Relaxed structures from a DFT study of S on Zn's site at the S core of the 30° Shockley partial in ZnS (F-43m)

They can include metastable forms and reference structures, such as a clean host or a free molecule. Learned potentials proposed many of the starting structures, and made any amorphous part.

The defect in the dipole's cell (S289Zn287), relaxed in r2SCAN:
576
Lattice="20.4859 -18.6917 0.9476 19.2474 18.6917 -1.1336 0 0 15.2456" pbc="T T T"
S 23.716 8.961 -0.453
Zn 12.689 9.715 -0.465
Zn 25.905 9.768 -0.541
S 12.702 12.068 -0.468
S 25.896 12.074 -0.503
S 21.561 5.84 -0.37
Zn 17.122 6.591 -0.367
Zn 23.738 6.644 -0.433
S 17.106 8.93 -0.405
Zn 19.306 9.715 -0.403
S 19.312 12.048 -0.387
Zn 14.92 12.815 -0.398
Zn 21.516 12.845 -0.417
S 21.539 15.17 -0.352
Zn 21.624 3.514 -0.282
Zn 17.181 15.945 -0.314
S 24.026 -0.394 -0.08
Zn 19.613 0.392 -0.094
Zn 26.153 0.448 -0.111
Zn 12.998 0.315 -0.021
Zn 17.562 -2.723 0.082
Zn 24.198 -2.733 0.108
S 15.393 -3.513 0.154
S 28.749 -3.432 0.212
S 13.266 -6.647 0.339
Zn 28.735 -5.821 0.301
Zn 11.041 -2.753 0.351
Zn 8.854 -5.839 0.539
Zn 30.989 -2.77 0.53
S 8.838 -3.542 0.624
S 35.442 -3.532 0.615
Zn 4.502 -2.716 0.731
S 37.765 -0.407 0.745
S 4.557 -0.397 0.848
S 31.176 -0.392 0.795
Zn 35.602 0.388 0.789
Zn 9.077 0.136 0.897
Zn 2.409 0.419 0.904
S 35.737 2.716 0.969
Zn 4.82 3.496 0.991
Zn 31.468 3.611 1.1
S 31.447 5.903 1.168
Zn 29.253 0.636 1.307
S 9.539 2.525 1.273
S 29.254 2.88 1.337
Zn 7.073 6.66 1.256
Zn 27.024 6.697 1.343
S 11.572 5.764 1.404
S 13.784 8.916 1.447
S 27.015 8.997 1.355
Zn 24.811 12.866 1.416
Zn 11.744 3.394 1.525
Zn 24.89 3.551 1.549
S 18.253 5.83 1.546
S 24.858 5.864 1.47
Zn 13.774 6.557 1.489
Zn 20.441 6.617 1.534
S 20.417 8.945 1.502
Zn 15.99 9.69 1.498
Zn 22.61 9.743 1.458
S 16.01 12.036 1.508
S 22.61 12.065 1.482
Zn 18.219 12.822 1.523
S 16.152 2.713 1.622
S 22.743 2.725 1.633
Zn 18.329 3.496 1.637
S 18.257 15.159 1.586
Zn 20.472 15.966 1.564
S 20.736 -0.393 1.826
S 27.324 -0.376 1.823
Zn 16.321 0.377 1.816
Zn 22.897 0.402 1.809
S 14.173 -0.411 1.885
S 23.045 -15.943 2.02
Zn 18.701 -15.169 2.045
S 18.69 -3.5 1.995
S 25.356 -3.477 2.033
Zn 20.871 -2.726 1.977
S 18.76 -12.838 2.113
S 25.359 -12.83 2.107
Zn 20.973 -12.052 2.083
S 20.988 -9.712 2.106
Zn 16.587 -8.931 2.149
Zn 23.196 -8.941 2.116
S 16.557 -6.611 2.133
S 23.186 -6.594 2.082
Zn 18.745 -5.829 2.076
Zn 25.388 -5.833 2.123
Zn 14.264 -2.73 2.056
Zn 27.564 -2.746 2.081
Zn 14.412 -12.033 2.196
S 14.393 -9.726 2.233
S 27.603 -9.666 2.213
S 29.849 -6.59 2.227
S 12.125 -3.577 2.234
Zn 29.832 -8.968 2.272
Zn 12.159 -5.864 2.252
Zn 9.972 -8.926 2.378
S 9.955 -6.626 2.428
Zn 32.074 -5.874 2.38
S 32.11 -3.51 2.439
Zn 34.351 -2.766 2.524
S 5.574 -3.513 2.622
Zn 7.783 -2.71 2.557
S 7.828 -0.399 2.748
S 34.478 -0.418 2.684
Zn 5.695 0.407 2.728
Zn 32.351 0.434 2.723
Zn 38.872 0.399 2.661
S 1.305 -0.39 2.803
S 5.933 2.749 2.941
Zn 34.693 3.53 2.884
S 32.478 2.742 2.99
Zn 8.169 3.453 3.092
S 8.223 5.809 3.135
Zn 30.351 6.688 3.089
S 28.144 5.933 3.237
S 10.453 8.92 3.244
Zn 28.119 3.648 3.255
Zn 10.452 6.547 3.29
Zn 12.665 9.68 3.343
Zn 25.906 9.772 3.272
S 12.689 12.041 3.342
S 25.9 12.079 3.311
S 14.922 5.815 3.409
S 21.561 5.841 3.442
Zn 17.12 6.592 3.444
Zn 23.739 6.647 3.379
S 17.107 8.931 3.408
S 23.718 8.964 3.359
Zn 19.307 9.718 3.409
S 19.317 12.051 3.425
Zn 14.908 12.801 3.413
Zn 21.521 12.851 3.395
S 12.834 2.669 3.47
S 26.011 2.752 3.46
Zn 15.011 3.471 3.516
Zn 21.624 3.516 3.531
S 21.551 15.18 3.459
Zn 17.176 15.94 3.497
S 19.456 2.721 3.557
S 10.94 -0.526 3.669
S 17.451 -0.395 3.737
S 24.026 -0.394 3.732
Zn 19.614 0.392 3.718
Zn 26.153 0.448 3.701
Zn 13.01 0.319 3.798
S 19.764 -15.959 3.948
Zn 21.983 -15.163 3.923
S 22.007 -3.495 3.895
Zn 17.562 -2.722 3.893
Zn 24.198 -2.733 3.92
S 22.054 -12.823 3.993
Zn 24.275 -12.057 4.004
Zn 17.683 -12.046 4.024
S 24.298 -9.704 4.031
Zn 19.883 -8.937 4.011
S 19.863 -6.604 3.985
S 26.517 -6.565 4.05
Zn 15.441 -5.827 4.04
Zn 22.058 -5.835 3.98
S 15.392 -3.511 3.967
S 28.748 -3.434 4.025
S 15.477 -12.843 4.091
S 17.682 -9.72 4.051
Zn 13.289 -8.946 4.147
Zn 26.504 -8.923 4.105
Zn 28.734 -5.823 4.115
S 13.266 -6.644 4.15
Zn 11.036 -2.721 4.173
S 11.081 -9.704 4.269
Zn 30.987 -2.772 4.342
Zn 8.858 -5.832 4.352
S 8.844 -3.535 4.439
S 35.437 -3.542 4.427
Zn 4.515 -2.699 4.539
S 4.585 -0.367 4.644
S 31.175 -0.394 4.606
S 37.763 -0.41 4.557
Zn 35.599 0.388 4.602
Zn 2.421 0.416 4.707
Zn 9.156 0.303 4.779
S 35.737 2.716 4.781
Zn 4.851 3.513 4.866
Zn 31.466 3.61 4.911
S 9.335 2.683 5.005
S 31.445 5.903 4.979
Zn 29.251 0.635 5.118
S 29.252 2.879 5.148
Zn 7.128 6.579 5.053
S 11.564 5.77 5.222
Zn 27.025 6.698 5.155
S 27.016 8.998 5.166
Zn 24.813 12.877 5.226
Zn 11.585 3.389 5.29
S 24.859 5.865 5.281
Zn 13.771 6.552 5.302
Zn 20.438 6.617 5.345
S 13.776 8.91 5.258
S 20.417 8.946 5.314
Zn 15.984 9.687 5.308
Zn 22.611 9.746 5.27
S 16.006 12.033 5.319
S 22.613 12.069 5.293
Zn 18.217 12.821 5.334
S 16.146 2.712 5.439
S 22.745 2.726 5.444
Zn 24.892 3.553 5.36
S 18.25 5.83 5.358
S 18.259 15.159 5.395
Zn 20.473 15.967 5.373
Zn 18.324 3.496 5.452
S 20.737 -0.393 5.637
S 27.324 -0.378 5.635
Zn 16.325 0.377 5.631
Zn 22.897 0.403 5.62
S 14.178 -0.408 5.705
S 23.093 -15.94 5.815
S 18.689 -3.5 5.805
S 25.354 -3.476 5.847
Zn 20.87 -2.725 5.788
Zn 18.699 -15.167 5.858
S 18.758 -12.836 5.925
S 25.379 -12.831 5.911
Zn 20.968 -12.046 5.898
S 20.982 -9.709 5.919
Zn 23.189 -8.94 5.928
S 16.556 -6.611 5.943
S 23.182 -6.594 5.895
Zn 18.743 -5.828 5.886
Zn 25.383 -5.831 5.943
Zn 14.265 -2.727 5.871
Zn 27.563 -2.748 5.894
Zn 14.41 -12.032 6.006
S 14.391 -9.725 6.043
S 27.623 -9.744 5.999
Zn 16.585 -8.93 5.959
S 29.846 -6.612 6.035
S 12.125 -3.571 6.046
Zn 29.835 -8.987 6.086
Zn 12.16 -5.858 6.063
Zn 9.973 -8.924 6.189
S 9.957 -6.624 6.24
Zn 32.07 -5.886 6.19
S 32.106 -3.52 6.249
Zn 34.347 -2.771 6.334
S 5.58 -3.499 6.431
Zn 7.792 -2.686 6.364
S 34.474 -0.423 6.494
Zn 32.347 0.431 6.535
Zn 38.876 0.398 6.467
S 1.313 -0.387 6.605
S 7.839 -0.379 6.556
Zn 5.705 0.41 6.556
Zn 34.687 3.53 6.692
S 32.473 2.74 6.8
S 5.939 2.75 6.792
Zn 8.21 3.426 6.933
Zn 30.351 6.688 6.901
S 8.228 5.799 6.977
S 28.145 5.932 7.049
Zn 28.12 3.648 7.067
Zn 10.449 6.548 7.114
S 10.453 8.92 7.062
Zn 25.906 9.773 7.081
S 25.899 12.08 7.119
S 12.765 2.675 7.238
S 14.912 5.809 7.221
Zn 23.739 6.647 7.19
S 17.101 8.926 7.217
S 23.718 8.964 7.169
Zn 12.666 9.678 7.157
Zn 19.301 9.715 7.22
S 12.687 12.038 7.154
S 19.313 12.049 7.236
Zn 14.906 12.8 7.224
Zn 21.518 12.849 7.206
S 26.011 2.753 7.271
Zn 14.957 3.461 7.31
Zn 21.626 3.516 7.342
S 21.561 5.841 7.252
Zn 17.112 6.585 7.255
S 21.548 15.178 7.269
Zn 17.174 15.939 7.306
S 19.459 2.719 7.365
S 10.931 -0.525 7.492
S 24.025 -0.391 7.543
Zn 19.616 0.391 7.531
Zn 26.153 0.448 7.512
S 17.454 -0.397 7.55
Zn 12.996 0.333 7.603
S 19.779 -15.958 7.75
Zn 22.003 -15.164 7.721
S 22.005 -3.493 7.706
Zn 17.564 -2.724 7.706
Zn 24.194 -2.728 7.731
S 22.063 -12.824 7.796
Zn 24.285 -12.059 7.816
Zn 17.677 -12.044 7.833
S 24.302 -9.709 7.834
Zn 19.877 -8.933 7.822
S 19.859 -6.601 7.795
Zn 22.053 -5.831 7.79
S 15.395 -3.513 7.778
S 28.746 -3.445 7.835
S 15.473 -12.843 7.901
S 17.678 -9.719 7.861
Zn 26.521 -8.965 7.896
S 26.522 -6.597 7.85
Zn 15.443 -5.829 7.853
Zn 28.733 -5.835 7.925
Zn 13.29 -8.946 7.959
S 13.266 -6.644 7.96
Zn 11.033 -2.722 7.985
S 11.082 -9.704 8.081
Zn 8.857 -5.83 8.161
S 8.84 -3.534 8.248
S 35.435 -3.544 8.237
Zn 30.986 -2.778 8.153
Zn 4.512 -2.702 8.35
S 31.174 -0.398 8.418
S 37.761 -0.411 8.36
Zn 35.597 0.386 8.409
S 4.58 -0.37 8.455
Zn 2.417 0.415 8.521
Zn 9.147 0.299 8.605
S 35.732 2.715 8.585
Zn 4.835 3.516 8.699
Zn 31.467 3.61 8.723
S 31.446 5.902 8.791
Zn 29.252 0.633 8.929
S 9.327 2.675 8.907
Zn 7.125 6.576 8.881
S 29.253 2.877 8.96
S 11.563 5.768 9.042
Zn 27.025 6.698 8.966
S 27.015 8.998 8.976
Zn 24.81 12.868 9.036
Zn 11.584 3.386 9.106
S 24.858 5.865 9.092
Zn 13.77 6.551 9.117
S 13.775 8.909 9.072
S 20.415 8.944 9.123
Zn 15.982 9.685 9.12
Zn 22.609 9.743 9.08
S 16.004 12.031 9.13
S 22.609 12.065 9.104
Zn 18.214 12.819 9.144
S 16.139 2.71 9.224
Zn 24.892 3.552 9.172
S 18.249 5.828 9.166
Zn 20.437 6.615 9.155
S 18.253 15.157 9.205
Zn 20.467 15.963 9.182
S 22.745 2.726 9.256
Zn 18.318 3.493 9.252
S 20.738 -0.394 9.45
S 27.324 -0.379 9.445
Zn 16.319 0.377 9.439
Zn 22.898 0.403 9.433
S 14.172 -0.409 9.508
S 23.08 -15.94 9.626
S 18.691 -3.501 9.618
Zn 20.871 -2.725 9.601
Zn 18.692 -15.166 9.652
S 18.756 -12.836 9.729
S 25.375 -12.828 9.727
Zn 20.965 -12.044 9.699
S 20.98 -9.707 9.724
Zn 23.187 -8.937 9.731
S 23.181 -6.592 9.699
Zn 18.745 -5.829 9.701
Zn 25.383 -5.831 9.734
S 25.354 -3.477 9.651
Zn 14.265 -2.727 9.679
Zn 27.563 -2.748 9.702
Zn 14.411 -12.034 9.818
S 27.622 -9.746 9.812
Zn 16.586 -8.932 9.774
S 16.557 -6.613 9.756
S 29.846 -6.612 9.848
S 14.392 -9.727 9.854
Zn 29.834 -8.988 9.905
Zn 12.16 -5.864 9.873
S 12.127 -3.576 9.854
Zn 9.973 -8.925 10
S 9.955 -6.625 10.05
Zn 32.07 -5.886 10.003
S 32.107 -3.52 10.061
Zn 34.348 -2.771 10.145
S 5.572 -3.51 10.241
Zn 7.782 -2.703 10.174
S 34.477 -0.422 10.305
Zn 32.35 0.432 10.345
Zn 38.866 0.397 10.274
S 1.3 -0.392 10.409
S 7.819 -0.395 10.372
Zn 5.683 0.404 10.382
Zn 34.693 3.529 10.504
S 5.896 2.742 10.627
S 32.478 2.74 10.611
Zn 30.351 6.687 10.712
Zn 8.128 3.442 10.764
S 8.22 5.795 10.817
Zn 28.12 3.647 10.878
S 28.144 5.932 10.86
Zn 10.45 6.544 10.936
S 10.451 8.917 10.879
Zn 25.905 9.77 10.893
S 25.897 12.076 10.93
S 12.812 2.671 11.029
S 14.921 5.812 11.032
Zn 23.738 6.645 11.001
S 17.105 8.928 11.027
S 23.717 8.962 10.98
Zn 12.663 9.678 10.972
Zn 19.304 9.714 11.03
S 12.688 12.039 10.966
S 19.311 12.047 11.046
Zn 14.907 12.8 11.036
Zn 21.514 12.844 11.017
S 26.011 2.752 11.083
Zn 14.993 3.465 11.109
S 21.56 5.84 11.063
Zn 17.119 6.588 11.066
S 21.536 15.17 11.079
Zn 17.175 15.94 11.119
S 19.454 2.72 11.171
Zn 21.623 3.515 11.151
S 10.931 -0.532 11.287
Zn 19.613 0.392 11.341
Zn 26.153 0.447 11.323
S 17.451 -0.396 11.358
S 24.026 -0.395 11.354
Zn 13.001 0.329 11.413
Zn 21.96 -15.157 11.515
S 22.008 -3.495 11.518
Zn 17.563 -2.723 11.516
Zn 24.198 -2.734 11.541
S 19.748 -15.96 11.55
S 22.048 -12.819 11.599
Zn 17.682 -12.047 11.646
Zn 24.267 -12.047 11.626
S 24.294 -9.696 11.637
Zn 19.883 -8.938 11.636
S 19.863 -6.605 11.608
S 26.518 -6.565 11.649
Zn 22.059 -5.835 11.602
S 15.395 -3.514 11.586
S 28.748 -3.435 11.644
S 15.477 -12.844 11.713
S 17.683 -9.721 11.674
Zn 26.503 -8.923 11.685
Zn 15.443 -5.83 11.664
Zn 28.734 -5.823 11.734
Zn 13.29 -8.951 11.77
S 13.268 -6.65 11.769
Zn 11.038 -2.732 11.791
S 11.081 -9.705 11.892
Zn 8.856 -5.834 11.973
S 35.436 -3.543 12.049
Zn 30.988 -2.772 11.963
S 8.838 -3.537 12.06
Zn 4.498 -2.715 12.157
S 31.176 -0.394 12.228
S 37.764 -0.411 12.176
Zn 35.601 0.387 12.222
S 4.55 -0.395 12.259
Zn 2.4 0.416 12.326
Zn 9.115 0.166 12.428
S 35.736 2.715 12.4
Zn 4.753 3.505 12.544
Zn 31.469 3.61 12.534
S 31.447 5.903 12.602
Zn 29.253 0.635 12.741
Zn 7.066 6.65 12.669
S 9.508 2.571 12.762
S 29.254 2.879 12.772
Zn 27.024 6.696 12.777
S 27.014 8.996 12.788
Zn 24.805 12.861 12.848
Zn 11.728 3.417 12.929
S 11.58 5.781 12.859
S 24.857 5.863 12.904
Zn 13.783 6.565 12.927
S 13.787 8.92 12.883
S 20.415 8.943 12.935
Zn 15.993 9.691 12.93
Zn 22.608 9.739 12.892
S 16.009 12.037 12.941
S 22.605 12.06 12.915
S 16.147 2.711 13.038
Zn 24.89 3.551 12.983
S 18.251 5.828 12.979
Zn 20.439 6.614 12.967
Zn 18.219 12.822 12.956
S 18.255 15.159 13.018
Zn 20.47 15.966 12.997
S 22.743 2.724 13.066
Zn 18.325 3.494 13.065
Zn 16.32 0.377 13.249
Zn 22.897 0.401 13.243
S 14.173 -0.413 13.316
S 20.736 -0.394 13.26
S 27.325 -0.377 13.257
S 23.004 -15.943 13.412
S 18.69 -3.501 13.43
Zn 20.871 -2.726 13.412
Zn 18.7 -15.169 13.474
S 18.76 -12.838 13.544
S 25.346 -12.819 13.523
Zn 20.972 -12.052 13.519
S 20.987 -9.712 13.54
Zn 23.195 -8.941 13.549
S 23.186 -6.593 13.514
Zn 18.746 -5.83 13.512
S 25.356 -3.477 13.465
Zn 14.267 -2.732 13.488
Zn 27.564 -2.746 13.514
Zn 14.413 -12.034 13.63
S 27.602 -9.672 13.592
Zn 16.587 -8.932 13.585
S 16.558 -6.613 13.567
Zn 25.388 -5.833 13.554
S 14.393 -9.727 13.667
Zn 29.83 -8.971 13.718
S 29.848 -6.593 13.656
Zn 12.162 -5.874 13.682
S 12.131 -3.588 13.658
Zn 9.972 -8.928 13.811
Zn 32.073 -5.875 13.814
S 9.955 -6.628 13.861
S 32.109 -3.511 13.871
Zn 34.351 -2.766 13.957
Zn 7.765 -2.72 13.988
S 5.558 -3.52 14.053
S 34.479 -0.418 14.117
Zn 38.873 0.398 14.091
S 1.306 -0.391 14.232
S 7.754 -0.41 14.178
Zn 32.351 0.434 14.157
Zn 5.604 0.468 14.179
Zn 34.694 3.529 14.318
S 5.812 2.72 14.362
S 32.478 2.742 14.423
Zn 30.351 6.687 14.523
S 8.19 6.14 14.593
S 9.025 3.554 14.662
Zn 28.119 3.648 14.689
S 28.144 5.932 14.672
Zn 10.439 6.602 14.73
S 10.487 8.984 14.684
S 14.926 5.813 14.844
S 12.845 2.663 14.874
S 26.01 2.752 14.894
Zn 15.019 3.467 14.936
S 19.455 2.72 14.986
S 10.935 -0.561 15.074
S 17.45 -0.395 15.17
S 22.008 -3.495 15.329
S 19.758 -15.96 15.376
Zn 21.984 -15.172 15.354
S 22.057 -12.828 15.421
Zn 24.281 -12.054 15.442
Zn 19.885 -8.939 15.447
S 19.864 -6.605 15.42
Zn 22.06 -5.835 15.414
S 15.478 -12.843 15.525
Zn 17.684 -12.048 15.458
S 17.684 -9.721 15.485
S 24.303 -9.7 15.459
Zn 26.518 -8.937 15.516
S 26.521 -6.571 15.472
Zn 15.442 -5.829 15.475
Zn 13.29 -8.949 15.582
S 11.081 -9.705 15.703
